First-principles data

## reaction BFI2(g) + e⁻ → BFI⁺(g) + I⁻(g) + e⁻
B2GP-PLYP-D3(BJ)//ωB97X-D3(BJ) results
remark: not checked against measurements
thermochemical threshold energy at 0 K: 7.81 eV

## Cp/CoAl(110) (Al/Co-terminated), 1.6 nm² of surface per periodic cell
rev-vdW-DF2 results
work function (0.6 per nm²): 4.55 eV
mean Bader charge per adsorbate (0.6 per nm²): -1.01 e
work function (1.3 per nm²): 4.23 eV
mean Bader charge per adsorbate (1.3 per nm²): -1.05 e
work function (1.9 per nm²): 4.04 eV
mean Bader charge per adsorbate (1.9 per nm²): -0.98 e

## a-InGaZnO4 at a low density of 5.53 g/cm³, O atom (bonded to 1 Ga and 2 Zn; 2.51 Å from the defect) at an O vacancy (charge +2; the missing O was bonded to 1 In, 1 Ga and 1 Zn; nearest metals Ga at 1.8 Å, Zn at 1.8 Å, In at 2.2 Å, Zn at 2.8 Å and Zn at 3.3 Å)
HSE06 on r²SCAN geometries results
remark: such values missed their lab check; a learned potential made the glass
quadrupole coupling C_Q of ¹⁷O: 5.68 MHz

## Si0.5Ge0.5(100)-(2×1) with the dangling bond of each dimer atom saturated by one H, reaction Ge-H* + HfCl4 → Ge-Cl* + HfHCl3, 1.22 nm² supercell, gas pressure 10 Pa
transition-state theory on rev-vdW-DF2//r²SCAN+rVV10 results
remark: this method missed its lab check on sticking probabilities; one random arrangement of the alloy; with estimated vibrations
log10 of the rate constant of the reaction from the adsorbed state in s⁻¹ (250 °C): 1.9